DFT results

According to r²SCAN, Bi2GeO5 (Cmc21) has an E_f of -1.53 eV per atom.

According to r²SCAN, AsCaPd (Pnma) has an E_f of -1.05 eV per atom.

At the r²SCAN level, HfAu3 (P63/mmc) shows an E_f of -0.41 eV per atom.

At the r²SCAN level, LiSe3Ta (C2) shows an E_f of -1.02 eV per atom.

At the r²SCAN level, Ge3NiPr (I4mm) shows an E_f of -0.57 eV per atom.

At the r²SCAN+rVV10 level, CdSnCl6 (R-3) shows an E_f of -1.26 eV per atom.

According to r²SCAN+rVV10, ordered W0.5Mo0.5O3 (Pmn21) has an E_f of -2.16 eV per atom.

At the GGA-PBE level, AuK2 (I4/mcm) shows an E_f of -0.21 eV per atom.

At the GGA-PBE level, Zr2Rh (I4/mcm) shows an E_f of -0.56 eV per atom.

At the GGA-PBE level, B2OsPt2 (P63/mmc) shows an E_f of -0.17 eV per atom.

At the r²SCAN level, RbOH (rubidium hydroxide) (Pnma) shows an E_f of -1.39 eV per atom. When RbOH (P21/m) is measured, the formation enthalpy is -101.3 kcal/mol (298 K).

According to r²SCAN, MgZr (Pm-3m) has an E_f of 0.08 eV per atom.

At the r²SCAN level, AuBa3H5 (P63/mmc) shows an E_f of -0.61 eV per atom.

At the r²SCAN level, B20 rhenium monosilicide shows an E_f of -0.28 eV per atom. In the lab, it shows a formation enthalpy of -42.6 kJ/mol (298 K).

At the r²SCAN level, GeHfO6Sn (P312) shows an E_f of -2.42 eV per atom.

At the r²SCAN level, Heusler GeMnRh2 shows an E_f of -0.59 eV per atom.

At the r²SCAN level, As2P3Rh4Te3 (R3) shows an E_f of -0.55 eV per atom.

At the r²SCAN+rVV10 level, AlHV3 (Pm-3m) shows an E_f of -0.25 eV per atom.

According to r²SCAN, MgSb2O4 (P42/mbc) has an E_f of -1.91 eV per atom.

According to r²SCAN, B4Cr2V (Immm) has an E_f of -0.58 eV per atom.

According to HSE06+D3, Al3AsTe3 (Cm) has an E_f of -0.49 eV per atom.

At the r²SCAN+rVV10 level, vacancy-ordered double perovskite potassium hexachloropalladate (Fm-3m) shows an E_f of -1.47 eV per atom. In experiments on it, the formation enthalpy is -277 kcal/mol.

According to r²SCAN, CaHPO4 (dibasic calcium phosphate) (P-1) has an E_f of -2.56 eV per atom. Experimentally, CaHPO4 (P-1) has a formation enthalpy of -435.2 kcal/mol (298 K).

At the GGA-PBE level, Ca2LaPt (Pnma) shows an E_f of -0.59 eV per atom.

At the r²SCAN level, NbO(PO4) (P4/nmm) shows an E_f of -2.66 eV per atom.

At the r²SCAN level, CoMn2Sb2V (P-4m2) shows an E_f of -0.17 eV per atom.

According to r²SCAN, Co2Ga10HLu2 (I4mm) (nonmagnetic calculation) has an E_f of -0.34 eV per atom.

According to r²SCAN, RhSbZn (Pnma) has an E_f of -0.24 eV per atom.

According to r²SCAN, pyrochlore Naples yellow has an E_f of -1.42 eV per atom.

According to r²SCAN+rVV10, H5TlZr3 (P4/nmm) (nonmagnetic calculation) has an E_f of -0.52 eV per atom.

At the r²SCAN level, Sm2O3 (C2/m) shows an E_f of -3.71 eV per atom. In experiments on it, the formation enthalpy is -433.9 kcal/mol (monoclinic, 298.15 K).

At the r²SCAN+rVV10 level, KLaPt4 (P63mc) shows an E_f of -0.72 eV per atom.